We ran RPBE on r2SCAN geometries on glide on (111) with slip vector 1/6[11-2] in Ru (ruthenium metal) (Fm-3m) (second-layer slip adjacent to an intrinsic SF, as for deformation twinning) (remark: not checked against measurements) and found that its unstable stacking fault energy (also relaxed sideways, relative to the perfect crystal) is 182 mJ/m².